Calculated properties

CsCdAs (P4/nmm, No. 129) by PBEsol+D3(BJ) => volume 28.4 A^3/atom
CrHfAs2 (P-3m1, No. 164), -2% isotropic strain within the (0001) plane by N12 => mean density of states in a window of roughly ±0.4 eV centred on E_F 0.632 states/eV per atom, maximum local spin moment 2.228 μB, E_strained − E_unstrained 7.114 meV/atom, average in-plane stress (σ_xx + σ_yy)/2 (tensile > 0) -3.241 GPa
Ge3S2Se (P4/mmm) by SevenNet-l3i5 (machine-learned potential) (remark: without LO-TO splitting) => ω_max(Γ) 208 cm^-1
Te2Se (R3m, No. 160), -1% isotropic strain within the (0001) plane by rev-vdW-DF2 => volume 30.5 A^3/atom